| compound | case | functional | remark | energy of the most strongly bound state found relative to the separated reactants [eV] | energy change from the most tightly bound state found to the separated products [eV] |
|---|---|---|---|---|---|
| fivefold-coordinated site on GaF3(01-12) | ligand transfer F* + Ga(CH3)3 → CH3* + GaF(CH3)2, which hands CH3 to a top Ga atom (originally bonded to 5 F), 2.01 nm² surface cell | RPBE//r²SCAN+rVV10 | not checked against measurements | -1.24 | 1.47 |
| HfF4(100) | ligand transfer F* + SiHCl(CH3)2 → Cl* + SiHF(CH3)2, which hands Cl to a top Hf atom (originally bonded to 6 F), 1.52 nm² cell | r²SCAN+rVV10 | not checked against measurements | -1.38 | 1.23 |